Simulation summary

## elementary step cod* → cyclo[CH2CH2CHCHCH2CHCHCH]* + H* on the Rh(100) surface, cod: 1,5-cyclooctadiene
rev-vdW-DF2 results
remark: not checked against measurements
energy change of the surface reaction, each species adsorbed on its own: -0.54 eV

## reaction Ni(CH3C(CH2)CH3)Cl* → NiCl* + CH3C(CH2)CH3* on Al-terminated Ni2Al3(10-11)
optB88-vdW//rev-vdW-DF2 results
remark: this method puts whole depositions too far uphill
energy change of the surface reaction, each species adsorbed on its own: -0.47 eV

## bare C-type (bixbyite) In2O3(111), etch step *OH + *OH → *O + H2O(g) (H2O forming from OH and a neighbouring OH; once the site has reacted with 2 HF), cell area 1.78 nm²
HSE06-D3(BJ)//r2SCAN+rVV10 results
remark: not checked against measurements; the initial surface may have a lower form
reaction energy ΔE with the products at infinite separation: 2.67 eV

## HfBr3* dissociation to HfBr2* + Br* over Si-terminated HfSi(210) (lattice constants b < c < a)
RPBE//rev-vdW-DF2 results
remark: this method puts whole depositions too far uphill
energy change of the surface reaction, each species adsorbed on its own: 0.38 eV

## the reaction CF2O* → CF2* + O* on Ir(100)
r2SCAN+rVV10//rev-vdW-DF2 results
remark: not checked against measurements
energy change of the surface reaction, each species adsorbed on its own: -0.29 eV

## the reaction Al(CH3)Cl* → AlCl* + CH3* on Al-terminated NiAl(100)
optB88-vdW//rev-vdW-DF2 results
remark: this method puts whole depositions too far uphill
energy change of the surface reaction, each species adsorbed on its own: -0.48 eV

## Si(100)-(2×1), with one OH and one H on each dimer, and every OH on the same side of the row, etch step (*Si)2(*SiH)Si(OH) + HBr(g) → (*Si)2SiBr(OH) + *SiH2 (HBr breaking the Si-Si dimer bond), 1.18 nm² cell
ωB97M-V//r2SCAN+rVV10 results
remark: not checked against measurements; the surface is metastable, as it has a lower form
ΔE from the separated reactants to the product: -1.15 eV

## SiO2(101) (α-cristobalite, 4.9 single silanols/nm²), reaction O-H* + Sn(iPr)(NMe2)3 → O-Sn(iPr)(NMe2)2* + HNMe2 (first ligand exchange), cell area 1.63 nm²
r2SCAN+rVV10 results
remark: not checked against measurements; other bonds change too
ΔE from infinitely separated reactants to infinitely separated products: -1.52 eV
pre-desorption reaction energy E_rxn (vs. separated reactants): -2.17 eV
E_des of the gas-phase product: 0.65 eV

## the reaction Cu(acac)2* + H* → Cu(acac)* + Hacac* on Al/Cu-terminated η2-CuAl(001) (axes b < c < a), Hacac: acetylacetone (enol), acac: acetylacetonate
rev-vdW-DF2 results
remark: this method puts whole depositions too far uphill
energy change of the surface reaction, each species adsorbed on its own: -0.94 eV

## H loss from Si3H8* to give SiH3SiHSiH3* and H* on the Si-terminated (111) facet of CoSi2 already carrying 9.0 Cl adatoms per nm², supercell area of 1.12 nm²
RPBE//rev-vdW-DF2 results
remark: not checked against measurements; the surface itself rearranges; the layer rearranges into a higher form than its reference, and a lower one may exist; may include a further rebuilding of the surface
energy change of the surface reaction, each species adsorbed on its own: 2.65 eV

## reaction cyclo[CH2CHCHCH2CHCHCHCH]* → cyclo[CCH2CHCHCHCHCH2CH]* + H* on Al/Cu-terminated θ-CuAl2(101)
optB88-vdW//rev-vdW-DF2 results
remark: not checked against measurements; the surface itself rearranges
energy change of the surface reaction, each species adsorbed on its own: -0.03 eV

## α-AlF3(01-12), five-coordinated site, ligand transfer F* + Zn(C2H5)2 → C2H5* + ZnF(C2H5), which hands C2H5 to a top Al atom (originally bonded to 5 F), 1.92 nm² supercell
HSE06-D3(BJ)//r2SCAN+rVV10 results
remark: not checked against measurements; the product has a lower form
ΔEr from isolated reactants to desorbed products: 1.71 eV
desorption energy of the volatile product: 2.31 eV

## the reaction Ni(PF3)2* → Ni(PF3)* + PF3* on Ni-terminated δ-Ni2Si(100) (axes b < a < c)
r2SCAN+rVV10//rev-vdW-DF2 results
remark: this method puts whole depositions too far uphill
energy change of the surface reaction, each species adsorbed on its own: -0.89 eV

## step NH3* → NH2* + H* on DMPD-precovered Ru(10-15) (1.2 DMPD/nm²), 1.69 nm² cell, dmpd: 2,4-dimethylpentadienyl
r2SCAN+rVV10//rev-vdW-DF2 results
remark: not checked against measurements
energy change of the surface reaction, each species adsorbed on its own: -0.56 eV

## F-terminated m-HfO2(-111) (18.3 F nm⁻²), ligand transfer F* + AlCl(CH3)2 → Cl* + AlF(CH3)2, which hands Cl to a top Hf atom (originally bonded to 5 F and 3 O; already with 1 Cl in place of as many F), 1.31 nm² supercell
ωB97M-V//r2SCAN+rVV10 results
remark: not checked against measurements; the ligand ends on another atom; the starting surface has a lower form; the surface is metastable, as it has a lower form
ΔE_reaction, most strongly bound state found to noninteracting products: 2.03 eV

## the reaction Mo(CH3C(CH2)(CH3)N)((CH3)3CN)(N(CH3)2)2* → Mo((CH3)3CN)(N(CH3)2)2* + CH3C(CH2)(CH3)N* on Mo/N-terminated β-Mo2N(001)
RPBE//rev-vdW-DF2 results
remark: this method puts whole depositions too far uphill
energy change of the surface reaction, each species adsorbed on its own: -0.20 eV

## OH-terminated anatase TiO2(001) with 4.7 terminal OH groups per nm², reaction O-TiCl3* + O → O-TiOCl2* + Cl (ligand's substitution by a radical; following O-H* + TiCl4 → O-TiCl3* + HCl; the grafted Ti is bonded to one O and one OH of the surface), 1.28 nm² supercell
RPBE//r2SCAN+rVV10 results
remark: not checked against measurements
reaction energy after desorption of the gaseous product, relative to the separated reactants: -1.07 eV

## a-Y2Si2O7, reaction Si-O + NH3 → Si-NH2 + H-O of one molecule with one Si-O bond, reaction at Si in 4-fold O coordination, cleaving a representative 1.64 Å bond to O that is linked to 1 Si and 2 Y at 121° and 128° to the cleaved bond
rev-vdW-DF2 on r2SCAN+rVV10 geometries results
remark: the same calculation in r2SCAN+rVV10 missed its lab check on reaction energies; a learned potential made the glass; other bonds change too; the search is unsure in glasses with a metal
product-state energy with the free molecule plus empty glass as the zero of energy (negative = more stable): 1.42 eV

## AlH2(Cp)* → AlH2* + (Cp)* on Al/Ru-terminated RuAl(110)
RPBE//rev-vdW-DF2 results
remark: this method puts whole depositions too far uphill; an adsorbate's ring lies on the surface, and has nearly left its metal
energy change of the surface reaction, each species adsorbed on its own: 0.05 eV

## Ge(110):H with one H per top Ge, etch step (*Ge)(*GeH)GeI2 + I2(g) → (*Ge)GeI3 + *GeHI (I2 breaking the Ge-Ge chain bond; once the site has reacted with 1 HI), 1.36 nm² supercell
RPBE//r2SCAN+rVV10 results
remark: not checked against measurements; other bonds change too
ΔE from the separated reactants to the product: -1.05 eV

## clean InN(0001) 2x2, In adatom model, reaction NH2N(CH3)2(g) → NH2* + N(CH3)2* (dissociative adsorption; NH2 goes to the In rest atom and N(CH3)2 to the In adatom) at an adatom and the nearest rest atom (bare In and bare In), 1.30 nm² supercell
RPBE//r2SCAN+rVV10 results
remark: not checked against measurements; its electronic state is in doubt
ΔE_rxn from the separated reactants to the product: -1.96 eV

## scission of Al(C2H5)I* into AlI* and C2H5* on Al-terminated ZrAl3 (110) in the D0₂₃ (ZrAl3-type) structure
rev-vdW-DF2 results
remark: this method puts whole depositions too far uphill
energy change of the surface reaction, each species adsorbed on its own: 0.41 eV

## surface reaction AlH(CH3)2(ads) → Al(CH3)2(ads) + H(ads) on Al/Ir-terminated IrAl(110) initially covered with PF3 at 2.9 per nm², supercell area of 1.02 nm²
r2SCAN+rVV10//rev-vdW-DF2 results
remark: this method puts whole depositions too far uphill; a bond is so stretched that an adsorbate may be little more than its pieces
energy change of the surface reaction, each species adsorbed on its own: -0.27 eV

## cyclo[C(CH3)(SiCl3)CHCHCHCH]* → (MeCp)* + SiCl3* on the Si-terminated ZrSi2(021) surface (axes c < a < b)
r2SCAN+rVV10//rev-vdW-DF2 results
remark: not checked against measurements
energy change of the surface reaction, each species adsorbed on its own: -1.08 eV